Computed values

When an unsupported (112) nanosheet comprising 8 cationic layers of t-ZrO2 (P42/nmc) (indexed on a 3.6 × 3.6 × 5.2 Å cell, with 1 HF taken up on each face per 37 Å² cell) is calculated with r2SCAN on r2SCAN+rVV10 geometries (remark: not checked against measurements; it may have no barrier to the lower form; sensitive to the arrangement of H; only metastable), the absolute vacuum-level difference between the two surfaces is 0.00 eV.